Calculated properties

Calculations on a neutral Mg vacancy (V_Mg) in MgAu5As in P4/mmm, No. 123 (28-atom cell, from the pure elements) with GGA-PBEsol (remark: doubtful) yield a defect formation energy of 2.07 eV.

Calculations on a neutral Sn vacancy (V_Sn) in Rh6SnSb in Fm-3m, No. 225 (32-atom cell, from the pure elements) with HSE (remark: doubtful: it includes the strain energy of another functional's geometry) yield a defect formation energy of 4.72 eV.

Calculations on a neutral Cs interstitial in Cs2SiH6 in P-3m1 (54-atom cell, from the pure elements) with HSE (remark: doubtful: it includes the strain energy of another functional's geometry) yield a defect formation energy of 4.36 eV.

Calculations on a neutral O vacancy (V_O) in HfPt2O6 in P-31m, No. 162 (27-atom cell, from the pure elements) with MACE-MPA-0+D3(BJ) (machine-learned potential) yield a defect formation energy of 2.90 eV.

Calculations on a neutral Sn vacancy (V_Sn) in LuPdSn in P31m, No. 157 (27-atom cell, from the pure elements) with GGA-PBEsol yield a defect formation energy of 2.47 eV.

With GGA-PBEsol, we obtain for neutral interstitial Li (Li_i) in K2Li2PbO4 in C2/m, No. 12 (27-atom cell, from the pure elements) a defect formation energy of -0.53 eV.

With GGA-PBEsol, we obtain for a neutral Pd vacancy (V_Pd) (next to 6 Bi) in BaPd2Bi3 in R-3m, No. 166 (24-atom cell, from the pure elements) a defect formation energy of 1.37 eV.

Calculations on neutral interstitial Cl (Cl_i) in double perovskite Cs2NaLaCl6 (30-atom cell, from the pure elements) with GGA-PBEsol (remark: doubtful: the cell's symmetry or starting geometry may have kept it from a lower structure) yield a defect formation energy of 1.15 eV.

With MACE-MPA-0 (machine-learned potential), we obtain for neutral antisite Sn on the Ag sublattice (Sn_Ag) in Au2AgIn2Sn in P-4m2, No. 115 (24-atom cell, from the pure elements) a defect formation energy of -0.40 eV.

Calculations on a neutral Al vacancy (V_Al) (site 1 of 4) in Al7PSb6 in I-4m2, No. 119 (28-atom cell, from the pure elements) with MACE-MPA-0 (machine-learned potential) yield a defect formation energy of 1.81 eV.

Calculations on neutral antisite Ta on the Nb sublattice (Ta_Nb) (site 2 of 5) in TaNb14Sn in P4/mmm, No. 123 (32-atom cell, from the pure elements) with r²SCAN yield a defect formation energy of 0.08 eV.

With r2SCAN+D3(BJ), we obtain for a neutral Pd vacancy (V_Pd) in CaYRhPd in F-43m, No. 216 (32-atom cell, from the pure elements) a defect formation energy of 1.52 eV.

Calculations on a neutral As vacancy (V_As) in BaTiNiAs2 in I-4m2, No. 119 (25-atom cell, from the pure elements) with r2SCAN+rVV10 yield a defect formation energy of 3.82 eV.

With DFT-LDA, we obtain for neutral antisite Zn on the Cd sublattice (Zn_Cd) (next to 4 Se) in CdZnSSe in P3m1, No. 156 (48-atom cell, from the pure elements) (remark: doubtful: it includes the strain energy of another functional's geometry) a defect formation energy of -0.12 eV.

Calculations on a neutral Te vacancy (V_Te) (site 4 of 4) in Mg2Zn5Te7 in Imm2, No. 44 (28-atom cell, from the pure elements) with r2SCAN+rVV10 (remark: doubtful: it includes the strain energy of another functional's geometry) yield a defect formation energy of 3.61 eV.

Calculations on a neutral Co vacancy (site 2 of 3) in RuCo7Si8 in R3 (32-atom cell, from the pure elements) with PET-OMat-S (machine-learned potential) yield a defect formation energy of 1.51 eV.

With PET-MAD-S 1.6 (machine-learned potential), we obtain for a neutral W vacancy (Vac_W) (15-fold site) in V9W4 in R-3m, No. 166 (52-atom cell, V-rich) a defect formation energy of 4.71 eV.

With GGA-PBEsol, we obtain for a neutral N interstitial in AlB3N4 in P-43m (32-atom cell, from the pure elements) a defect formation energy of 4.98 eV.

With DFT-LDA, we obtain for neutral interstitial Se (Se_i) in Cd2Zn4S5Se in Cm, No. 8 (36-atom cell, from the pure elements) (remark: doubtful: it includes the strain energy of another functional's geometry) a defect formation energy of 1.26 eV.

With r²SCAN, we obtain for neutral interstitial Nb (Nb_i) in ZrNb2Al in P4/mmm, No. 123 (32-atom cell, from the pure elements) a defect formation energy of 2.03 eV.

With r²SCAN, we obtain for a neutral Co vacancy (site 2 of 3) in Co5PdNi6 in Cmmm (36-atom cell, from the pure elements) a defect formation energy of 1.72 eV.

Calculations on a neutral Ga-on-Zn antisite (site 2 of 2) in MgIr4Zn2Ga in P4/mmm (32-atom cell, from the pure elements) with PET-OMat-S (machine-learned potential) yield a defect formation energy of -0.89 eV.

With PET-OMat-S (machine-learned potential), we obtain for a neutral Cd vacancy (V_Cd) (site 3 of 7) in Cd7ZnS5Se3 in P3m1, No. 156 (48-atom cell, from the pure elements) a defect formation energy of 3.52 eV.

With GGA-PBEsol, we obtain for neutral interstitial Te (Te_i) in ordered ZnSe0.75Te0.25 in I-42m, No. 121 (32-atom cell, from the pure elements) a defect formation energy of 2.78 eV.

With r2SCAN+D4, we obtain for a neutral Zn vacancy in Mg3Cd2ZnS6 in P3m1 (48-atom cell, from the pure elements) (remark: doubtful: it includes the strain energy of another functional's geometry) a defect formation energy of 4.77 eV.

With r2SCAN+rVV10, we obtain for a neutral Sr vacancy (V_Sr) (site 1 of 2) in Sr3Fe2SnO9 in P-3, No. 147 (45-atom cell, from the pure elements) a defect formation energy of 9.19 eV.

With SevenNet-l3i5 (machine-learned potential), we obtain for a neutral Pt vacancy (V_Pt) (site 2 of 4) in Pt2Cu in P-1, No. 2 (36-atom cell, Pt-rich) a defect formation energy of 1.07 eV.

With r2SCAN+rVV10, we obtain for a neutral N vacancy (next to 4 In) in In4Al2N5As in Cm (36-atom cell, from the pure elements) a defect formation energy of 1.86 eV.

Calculations on neutral antisite Se on the As sublattice (Se_As) (site 2 of 2) in Y8As4PSe3 in R-3m, No. 166 (32-atom cell, from the pure elements) with GGA-PBEsol yield a defect formation energy of -0.50 eV.

Calculations on a neutral Ti vacancy (site 1 of 3) in Zr5Ti3N8 in P2/m (32-atom cell, from the pure elements) with r2SCAN+SOC (remark: doubtful: it includes the strain energy of another functional's geometry) yield a defect formation energy of 2.74 eV.

With r2SCAN+D3(BJ), we obtain for a neutral P vacancy (V_P) (next to 2 Ga and 2 In) in In4GaP3Sb2 in I-4m2, No. 119 (30-atom cell, from the pure elements) (remark: doubtful: it includes the strain energy of another functional's geometry) a defect formation energy of 2.98 eV.

Calculations on a neutral N vacancy (site 2 of 3) in K2BaCuN6O12 in Fmmm (44-atom cell, from the pure elements) with MACE-MPA-0 (machine-learned potential) yield a defect formation energy of 0.99 eV.